Simulation summary

At the PBEsol + SOC level, rhombohedral Sc₄RhIr₂ in R-3m shows a phonon-limited resistivity at 300 K of 24.0 μΩ cm.
At the r²SCAN level, C14 Laves phase CsNa₂ in P6₃/mmc shows a phonon-limited resistivity at 300 K of 35.0 μΩ cm.
At the GGA-PBEsol level, tetragonal GdNi₂P₂ in I4/mmm shows a phonon-limited resistivity at 300 K of 19.0 μΩ cm.
As measured, Ag3Sb (phase not stated) has a resistivity of 108 μΩ cm. At the PBEsol + SOC level, dyscrasite (Ag₃Sb) in Pmm2 shows a phonon-limited resistivity at 300 K of 19.0 μΩ cm.